DFT results

With r²SCAN+rVV10, we obtain for C12H6F2N2O4Zn (Fdd2) an electron mass within layers of 8.4 m_e, an electron density of states mass of 11 m_e, an effective density of conduction states at 300 K of 9.4e+20 per cm³, a distance to the next conduction band of 0.00 eV, a hole mass of 14 m_e and a hole mass within layers of 13 m_e.

With r²SCAN+rVV10, we obtain for C10H14CuIS2 (C2/m) an electron mass within layers of 2.4 m_e, an electron density of states mass of 3.6 m_e, an effective density of conduction states at 300 K of 1.7e+20 per cm³, a distance to the next conduction band of 0.00 eV, a hole mass of 21 m_e and a hole mass within layers of 18 m_e.

With r²SCAN+rVV10, we obtain for AuF11Pd2 (Ibam) an electron mass within layers of 7.6 m_e, an electron density of states mass of 6.0 m_e, an effective density of conduction states at 300 K of 3.7e+20 per cm³, a distance to the next conduction band of 0.00 eV, a hole mass of 10 m_e and a hole mass within layers of 11 m_e.

With r²SCAN+rVV10, we obtain for C12H14O16Zn3 (P-1) an electron mass within layers of 6.7 m_e, an electron density of states mass of 10 m_e, an effective density of conduction states at 300 K of 8e+20 per cm³, a distance to the next conduction band of 0.01 eV, a hole mass of 12 m_e and a hole mass within layers of 14 m_e.